Calculated properties

| Formula | Case | Functional | Remark | Result |
|---|---|---|---|---|
| reaction Ru(acac)2(CO)2* → Ru(acac)2(CO)* + CO* on Al-terminated RuAl(100) precovered with 11.2 H per nm² | 1.61 nm² cell, acac: acetylacetonate | r²SCAN+rVV10//rev-vdW-DF2 | the same calculation in rev-vdW-DF2 missed its lab check on clean surfaces' barriers; any barrier to entering the layer is left out | Ea,app (from the gas-phase reactant) -4.30 eV |
| α-cristobalite SiO2(101) with 4.9 single silanols per nm² | reaction O-SiH2(NHtBu)* + NH2 → O-SiH(NHtBu)* + NH3 (hydrogen abstraction by a radical; following O-H* + SiH2(NHtBu)2 → O-SiH2(NHtBu)* + tBuNH2; the grafted Si is bonded to one O of the surface), 1.63 nm² cell | transition-state theory on HSE06-D3(BJ)//r²SCAN+rVV10 with a ωB97M-V cluster correction | not checked against measurements; depends by tenths of an eV on whether the radical is hydrogen-bonded; depends on whether the radical takes a hydrogen bond | log_10 r for barrier crossing from the gas phase (r in s⁻¹ per unoccupied site, p = 1 Torr, T = 100 °C) 2.0; log_10 r for barrier crossing from the gas phase (r in s⁻¹ per unoccupied site, p = 1 Torr, T = 200 °C) 2.4; log_10 r for barrier crossing from the gas phase (r in s⁻¹ per unoccupied site, p = 1 Torr, T = 300 °C) 2.6; log_10 r for barrier crossing from the gas phase (r in s⁻¹ per unoccupied site, p = 1 Torr, T = 400 °C) 2.8; base-10 logarithm of the forward reaction rate constant (s⁻¹) from the adsorbed complex at 100 °C 6.1; base-10 logarithm of the forward reaction rate constant (s⁻¹) from the adsorbed complex at 200 °C 7.6 |
| single C atom on free-standing 1L h-BN with a four-atom vacancy of one B plus its three first neighbours | as landed | RPBE-D3(0) on r²SCAN+rVV10 geometries | bonds of the sheet break open | magnetic moment from the integrated net spin density 2 μB |
| aqueous-phase reaction Si(CH2OH)(OH)2-OSiH3 + HF breaking the Si-O bond (cluster model of a low-k film or silane monolayer) | 1 M etchant, 3 more waters treated explicitly, associative channel | PBE0-D3(BJ)/SMD//B3LYP-D4 | this method missed its lab check | product-complex free energy at 25 °C, referenced to the free reactants 8.1 kJ mol⁻¹ |
| zircon-type HfSiO4 | Fe(Hf), charge +1, spin 7/2, about C1 symmetry, nucleus: O with 1 Si at 1.61 Å and 1 Hf at 2.20 Å, 2.43 Å from the atom with the most spin | r²SCAN on HSE06 geometries | - | eQV_zz/h at the ¹⁷O nucleus 4.55 MHz; spin-up minus spin-down electron count in the atom's Voronoi cell 0.388 electrons |
| amorphous In-Ga-Zn oxide (In:Ga:Zn = 1:1:2) | O atom (bonded to 1 In, 1 Ga and 1 Zn at 1.85 to 2.10 Å) (the lower in coupling of 2 such), defect-free, quenched sample 7 | r²SCAN with semicore states | such values missed their lab check; a learned potential made the glass | ¹⁷O quadrupolar coupling constant C_Q 5.25 MHz |
| single F-for-O substitution in an amorphous oxide with cation composition In:Ga:Zn = 2:1:2 | on O site, pre-defect bond distances to Ga/Zn/In = 1.80/1.96/2.10 Å | HISS | a learned potential made the glass; not checked against measurements; one site in one model | Fermi level, counted upwards from the conduction band minimum, at which the ion takes two electrons and parts into a neutral O vacancy and a distant ion (charge +1) -0.11 eV |
| gas-phase ligand exchange Zr(N(CH3)2)4 + Zn(C2H5)2 → Zr(N(CH3)2)3(C2H5) + Zn(N(CH3)2)(C2H5) | - | collision-limit rate theory on ωB97M-V//ωB97X-D3(BJ) | not checked against measurements; no saddle was found, and the real rate may be far lower | upper limit to log₁₀ k at 100 °C (high-pressure limit, k in cm³ molecule⁻¹ s⁻¹) -18.9; upper limit to log₁₀ k at 200 °C (high-pressure limit, k in cm³ molecule⁻¹ s⁻¹) -16.7; upper limit to log₁₀ k at 300 °C (high-pressure limit, k in cm³ molecule⁻¹ s⁻¹) -15.2; upper limit to log₁₀ k at 400 °C (high-pressure limit, k in cm³ molecule⁻¹ s⁻¹) -14.2 |